Calculated properties

LAK on r²SCAN geometries gives an O atom (bonded to 2 In and 2 Zn; 2.97 Å from the defect) at interstitial H (charge -1; as H on metal; nearest metals Zn at 1.6 Å, Zn at 1.9 Å, In at 2.0 Å, Zn at 2.2 Å and In at 3.4 Å) in amorphous In-Ga-Zn oxide (In:Ga:Zn = 5:1:6) (remark: such values missed their lab check; a learned potential made the glass; usually not the lowest form at this charge) a ¹⁷O C_Q of 4.08 MHz.
r²SCAN molecular dynamics gives a lattice W atom given an initial recoil energy in WS2 (2H stacking, CN = 6 (S), N = 150 atoms, T = 0 K, lattice from r2SCAN+rVV10, recoil tilted ~3° from [0001], 48° from the vector to a bonded atom, impact parameter b = 0.2 Å for the S 4.7 Å downrange, E_PKA = 15.7 eV, single run) an excess potential energy over the defect-free crystal at t = 93.67 fs of 12.01 eV, an excess potential energy over the defect-free crystal at t = 141.45 fs of 11.95 eV, an excess potential energy over the defect-free crystal at t = 209.66 fs of 12.03 eV, an excess potential energy over the defect-free crystal at t = 314.23 fs of 11.72 eV and an excess potential energy over the defect-free crystal at t = 473.35 fs of 10.57 eV.
r²SCAN+rVV10 predicts that the reaction Si-O + HCl → Si-Cl + H-O of one molecule with one Si-O bond in a-SiOₓ (x = 1.75, Si40O70 model) (attack at the Si of one SiO4 unit, 1.62 Å bond taken as typical, leaving O shared by 2 Si with a bridging angle of 127°) (remark: not checked against measurements; the glass is a bond-switching model) has an energy of the molecular precursor state relative to the gas-phase molecule plus the empty glass of -0.23 eV.
ωB97M-V//r²SCAN+rVV10 predicts that the ligand transfer Cl* + Hacac → acac* + HCl, which hands acac to a top Ga atom (originally bonded to 3 N and 2 Cl) on GaN (0001) slab carrying 0.75 Cl per top Ga (1.05 nm² surface cell) (remark: not checked against measurements; other bonds change too; the polar slab has an unscreened field) has a reaction energy ΔE = E(separated products) − E(separated reactants) of -0.30 eV and a reaction energy from the separated reactants to the adsorbed products, before desorption of 0.01 eV.
rev-vdW-DF2 gives MoO2I2 adsorbed on Mo(110) precovered with 10.7 NH per nm² (1.12 nm² cell) (remark: the layer rearranges into a higher form than its reference, and a lower one may exist) a nearest-neighbor distance from adsorbate Mo to surface Mo of 2.70 Å, a shortest I-Mo distance (adsorbate I, surface Mo) of 2.90 Å, a shortest O-Mo distance (adsorbate O, surface Mo) of 2.03 Å, a longest intra-adsorbate Mo-I bond length of 2.99 Å and a longest intra-adsorbate Mo-O bond length of 2.11 Å.
binary-encounter-Bethe (BEB) theory on G0W0 levels//ωB97X-D3(BJ) gives gaseous Zn(allyl)2 (name: bis(allyl)zinc) (remark: not checked against measurements) an electron-impact ionisation rate coefficient for Maxwellian electrons at kT = 2 eV of 7.6e-16 m³/s, an electron-impact ionisation rate coefficient for Maxwellian electrons at kT = 3 eV of 5.1e-15 m³/s, an electron-impact ionisation rate coefficient for Maxwellian electrons at kT = 5 eV of 2.9e-14 m³/s and an electron-impact ionisation rate coefficient for Maxwellian electrons at kT = 10 eV of 1.4e-13 m³/s.
DD-PBE0 on HSE06 geometries gives substitutional Ba on the Hf site adjacent to substitutional S on the O site (Ba_Hf–S_O) in monoclinic HfO2 (P21/c) (charge +1, spin 1/2, on the O site with 3 Hf at a mean 2.08 Å, about C1 symmetry, nucleus: Ba with 7 O at 2.34 to 3.36 Å and 1 S at 2.84 Å, part of the defect, 2.84 Å from the atom with the most spin) (remark: this charge is never the stable one; the isotropic part lacks core polarization) an isotropic ¹³⁷Ba hyperfine coupling a of 11.4 MHz and an anisotropic ¹³⁷Ba hyperfine parameter b (A∥ = a + 2b) of 16.8 MHz.
r²SCAN on HSE06 geometries predicts that substitutional Hg on the Sn site (Hg_Sn) in rutile SnO2 (P42/mnm) (charge +1, spin 1/2, about C2h symmetry, nucleus: O with 2 Sn at 2.03 to 2.04 Å and 1 Hg at 2.21 Å, with the most spin, mean of 2 alike) has a ¹⁷O quadrupolar coupling constant C_Q of 8.44 MHz and a Voronoi spin population of the atom of 0.284 electrons.
rev-vdW-DF2 gives hydrogen transfer to the surface (N(CH3)2* → CH3NCH2* + H*) on Si-terminated Mo3Si(110) with an initial Si adatom density of 11.8 nm⁻² (surface cell area 1.35 nm²) (remark: this method missed its lab check on clean surfaces' barriers; the barrier may be too low, as DFT didn't follow the whole path) a transition-state destabilization relative to the clean surface, both energies referenced to the gas (positive = less stable) of 0.40 eV.
r²SCAN ΔSCF on r²SCAN+rVV10 geometries predicts that a C atom (in a molecule with no bond to the surface; bonded to H, 2 C and Pt; one of 4 alike) of intact adsorbed Pt(MeCp)Me3 on bare (110) face of NiAl (surface coverage 1.08 nm⁻²) (remark: not checked against measurements) has a core-level C 1s binding-energy shift (relative to C bonded to H, 2 C and Pt in gaseous Pt(MeCp)Me3, a mean over 4 such atoms, after adding the adsorbate-free surface's work function) of -0.75 eV, an initial-state part of the C 1s shift (relative to C bonded to H, 2 C and Pt in gaseous Pt(MeCp)Me3, a mean over 4 such atoms, after adding the adsorbate-free surface's work function) of 0.66 eV and a final-state (screening) part of the C 1s shift (relative to C bonded to H, 2 C and Pt in gaseous Pt(MeCp)Me3, a mean over 4 such atoms, after adding the adsorbate-free surface's work function) of -1.41 eV.
G0W0@ωB97X-D3(BJ)//ωB97X-D3(BJ) gives gaseous Sn(Me-amd)2 (name: bis(N,N'-dimethylacetamidinato)tin) (remark: not checked against measurements) an ionisation energy of occupied level 8, counted from the highest, degenerate levels grouped of 13.3 eV, an ionisation energy of occupied level 9, counted from the highest, degenerate levels grouped of 13.8 eV, an ionisation energy of occupied level 10, counted from the highest, degenerate levels grouped of 14.2 eV, an ionisation energy of occupied level 11, counted from the highest, degenerate levels grouped of 14.5 eV, an ionisation energy of occupied level 12, counted from the highest, degenerate levels grouped of 15.3 eV and an ionisation energy of occupied level 13, counted from the highest, degenerate levels grouped of 15.8 eV.
RPBE ΔSCF on r²SCAN+rVV10 geometries predicts that a C atom (bonded to 3 H and N; C-N 1.43 Å) of intact adsorbed W(NtBu)2(NMe2)2 on clean C54-TiSi2(001) (surface coverage 0.64 nm⁻²) (remark: its lab check passed, but had no case like this; the thin slab distorts; the surface is metastable, as it has a lower form; partly dissociated, with a bond stretched by over 18%; a bond of the surface opens) has a C 1s core-level binding energy (CLBE, Fermi-level reference, aligned to one measured peak) of 285.52 eV.
HSE06 + one-dimensional multiphonon theory gives a Fe interstitial (Fe_i) in alpha-Al2O3 (total magnetic moment 1 μB for q = -1 and 2 μB for q = -2) (remark: one charge is never the lowest (negative U); the spin is unsure; a lower electronic state was found; the carrier changes its orbital on the way; one vibration describes it poorly; from an extrapolated curve; such values missed their lab check badly, and real capture can be far faster) a direct multiphonon electron capture cross-section at 300 K, charge state -1 of 2.4e-24 cm², a direct multiphonon electron capture cross-section at 450 K, charge state -1 of 2.3e-21 cm² and an electron capture coefficient C_n at 300 K by direct multiphonon capture, initial charge state -1 of 4.4e-17 cm³/s.
RPBE on rescaled rev-vdW-DF2 geometries gives the Si/Ti-terminated (0001) face of Ti5Si3 with one zirconium atom substituted at a top-layer silicon site (remark: the same calculation in rev-vdW-DF2 missed its lab check on pure metals) an E_f(Zr_Si) with respect to solid Zr and Si of 2.54 eV and a segregation energy E_seg with respect to the same type of site at a depth of 5.1 Å (negative if this site is favoured) of -1.32 eV.
optB88-vdW//rev-vdW-DF2 predicts that Al(N(CH3)2)2Cp adsorbed on Al/Cu-terminated θ-CuAl2(101) (remark: the same calculation in rev-vdW-DF2 missed its lab check; the surface itself rearranges) has an E_form vs. Al(N(CH3)2)2Cp(g) of -2.41 eV and an E_form using solid Al and CH4, NH3 and H2 gases as references of 6.51 eV.
G0W0@ωB97X-D3(BJ)//ωB97X-D3(BJ) predicts that gaseous MoO2Cl2(py) (name: dichlorodioxo(pyridine)molybdenum) (remark: not checked against measurements) has an ionisation energy of occupied level 25, counted from the highest, degenerate levels grouped of 26.4 eV, an ionisation energy of occupied level 26, counted from the highest, degenerate levels grouped of 28.2 eV and an ionisation energy of occupied level 27, counted from the highest, degenerate levels grouped of 30.4 eV.
DD-r²SCAN gives substitutional Mg on the Al site adjacent to a H interstitial (Mg_Al–H_i) in AlN (total magnetic moment 1 μB for q = +1 and 0 μB for q = 0) (remark: such values missed their lab check) an accepting-mode phonon energy ħΩ for charge state +1, along the +1/0 configuration coordinate of 52 meV, a relaxation energy in charge state 0, from the equilibrium geometry of charge state +1 of 0.94 eV, a Huang–Rhys S of the final charge state 0 after a vertical transition at the geometry of charge state +1 of 13, an accepting-mode phonon energy ħΩ for charge state 0, along the +1/0 configuration coordinate of 64 meV and a 0 K emission peak width (FWHM) for capture of a CBM electron by the +1 charge state of 0.62 eV.
PBE0-D3(BJ)//ωB97X-D3(BJ) gives the gas-phase abstraction Co(tmeda)Cl2 + Cl → Co(CH3N(CH3)CH2CHN(CH3)CH3)Cl2 + HCl (tmeda: tetramethylethylenediamine) (remark: the same calculation in ωB97M-V missed its lab check on transition metals' reaction enthalpies; spin-contaminated) a molar reaction enthalpy Δ_rH at T = 298 K of -50.4 kJ/mol.
HSE06-D3(BJ)//r²SCAN+rVV10 predicts that the reaction Sb(CH3)3(g) → Sb(CH3)2* + CH3* (dissociative adsorption; Sb(CH3)2 goes to the P atom and CH3 to the Ga atom) at two bonded surface atoms (bare Ga and bare P) on clean (110) surface of GaP (1.25 nm² supercell) (remark: not checked against measurements) has an initial-state adsorption energy ΔE_ads (negative if energetically favourable) of -1.48 eV and a reaction energy relative to the separated reactants of -1.82 eV.
PW6B95-D3(BJ)//ωB97X-D3(BJ) predicts that the gas-phase protolysis Mo(CH2CHCH2)Cp(CO)2 + H2O2 → Mo(OOH)Cp(CO)2 + CH3CHCH2 (remark: the same calculation in ωB97M-V missed its lab check on activation energies; part of the path wasn't followed, so the barrier may be higher) has an enthalpy of activation at 298 K (singlet pathway, from separated reactants) of 91.6 kJ/mol.
HSE06 on r²SCAN geometries gives a Ga atom (bonded to 4 O; 3.87 Å from the defect) at interstitial H (charge -1; as a hydroxyl; nearest metals Ga at 2.4 Å, In at 2.8 Å, Ga at 2.9 Å, Ga at 3.1 Å and Ga at 3.4 Å) in amorphous indium-gallium oxide (1:2 In:Ga) (remark: such values missed their lab check; a learned potential made the glass; metals trap two of the electrons, and in HSE06 such forms are almost never as stable as charge +1) a ⁷¹Ga quadrupolar coupling constant C_Q of -32.3 MHz.
DD-r²SCAN predicts that substitutional Ti on the Ge site (Ti_Ge) in alpha-quartz GeO2 (total magnetic moment 1 μB for q = +1 and 0 μB for q = 0) (remark: the same atoms are lower as another defect; such values missed their lab check) has a 0 K emission peak width (FWHM) for capture of a CBM electron by the +1 charge state of 0.65 eV.
HSE06 predicts that substitutional La on the Al site (La_Al) in Al8SbAs7 (F-43m) (ordered alloy, 16e site, 4 As neighbours at a mean 2.48 Å) (remark: a lower state may be missing) has an only stable charge state of 0.00 e.
PBEsol predicts that Ge diffusion along the symmetric tilt grain boundary of hcp Ru with boundary plane (11-21) and tilt axis [1-100] (remark: the same calculation in r2SCAN missed its lab check) has a Q along [1-100] (formation + migration) of 3.28 eV, a Q along [11-2-6] (formation + migration) of 3.40 eV, a change in diffusion activation energy from bulk to boundary (direction of lowest activation energy) of -1.46 eV and a Q_gb,min − Q_bulk + E_seg of -2.19 eV.
PBEsol on HSE06 geometries predicts that substitutional C on the O site adjacent to substitutional Mg on the Ga site (C_O–Mg_Ga) in monoclinic Ga2O3 (charge 0, spin 1/2, on the O site with 3 Ga at a mean 1.91 Å and the Ga site with 6 O at a mean 2.00 Å, about C1 symmetry, nucleus: Ga with 3 O at 1.83 to 1.89 Å and 1 C at 1.93 Å, 1.93 Å from the atom with the most spin) (remark: the isotropic part lacks core polarization) has an isotropic hyperfine parameter a(⁶⁹Ga) of -75.7 MHz and an anisotropic part (A∥ − a_iso)/2 of the ⁶⁹Ga hyperfine interaction of 9.26 MHz.
r2SCAN predicts that a missing C atom adjacent to a H interstitial (v_C–H_i) in 4H-SiC (C_k site, net magnetic moment 1 μB when the charge is 0 and 0 μB when it is -1) (remark: such energies were too low in their lab check) has a Franck-Condon photoionization energy for electron release from charge -1 of 0.86 eV and a photon energy of vertical emission on hole capture at charge -1, if radiative of 1.75 eV.
LAK on r²SCAN geometries predicts that a Zn atom (bonded to 4 O at 1.91 to 2.04 Å) in amorphous In-Ga-Zn-O (In:Ga:Zn = 2:1:2) (no defects, quench #5) (remark: such values missed their lab check; a learned potential made the glass) has a nuclear quadrupole coupling constant C_Q of ⁶⁷Zn of 16.3 MHz.
HSE06 gives a H interstitial (H_i) in CaF2 (Fm-3m) (total magnetic moment 0 μB for q = +1 and 1 μB for q = 0) (remark: one charge is never the lowest (negative U)) a (+/0) thermodynamic transition level above the valence band edge of 6.38 eV and a (+/0) thermodynamic transition level below the conduction band edge of 3.06 eV.
HSE06 ΔSCF on r²SCAN+rVV10 geometries predicts that an O atom (in C6H17N2OZr; bonded to H and Zr, and to La of the surface; accepting an H bond from O) of the adsorbed product of the step O-Zr(NEtMe)3* + H2O → O-Zr(NEtMe)2(OH)* + HNEtMe (earlier: Zr(NEtMe)4 binds at O-H and loses NEtMe as HNEtMe) on hydroxylated hexagonal La2O3(0001), with 10.0 OH per nm² (coverage 0.83 per nm²) (remark: its lab check passed, but had no case like this; one of several forms of this termination; the surface is metastable, as it has a lower form; the product may have lower forms; a little less sure, as it converged slowly) has an O 1s BE (vs. E_vac of the adsorbate-free surface, one-point calibration to experiment) of 535.03 eV.
rev-vdW-DF2 predicts that the conversion of adsorbed CH3CH2I to adsorbed CH3CHI plus adsorbed hydrogen on Ir(111) covered beforehand by 1.9 hfac per nm² (1.61 nm² cell, hfac: hexafluoroacetylacetonate) (remark: this method missed its lab check on clean surfaces' barriers; the clean surface's cell may differ in width) has a transition-state destabilization relative to the clean surface, both energies referenced to the gas (positive = less stable) of -0.11 eV.
ωB97M-V//ωB97X-D3(BJ) gives gaseous SiCl2(hfac) (name: dichloro(hexafluoroacetylacetonato)silicon) (remark: not checked against measurements) an adiabatic IP of 7.65 eV.
r²SCAN+rVV10 gives C2H4 adsorption on Ge(100)-2×1 with a single H on each atom of every dimer (intact molecule, surface coverage 0.78 nm^-2) (remark: at best metastable, as a reacted form is lower in r2SCAN+rVV10) a min. nonbonded d(H···Ge), H in adsorbate, Ge in surface of 3.34 Å, a largest change in C-H bond length on adsorption of 0.002 Å and a largest change in C–C bond distance upon adsorption of 0.000 Å.